| Formula | Space group | Method | Phonon-limited mean free path of electrons at 300 K [nm] | Phonon-limited resistivity at 300 K [μΩ cm] |
|---|---|---|---|---|
| Mn-Rh-Be compound MnRhBe2 | Fm-3m | phonons alone in PBEsol, with the spins held in order, at 300 K | 21.3 | 5.90 |
| Heusler Rh2MnSn | Fm-3m | phonons alone in PBEsol, with the spins held in order, at 300 K | 13.2 | 14.16 |
| iron platinum nitride (Fe3PtN) | Pm-3m | phonons alone in PBEsol, with the spins held in order, at 300 K | 8.3 | 23.37 |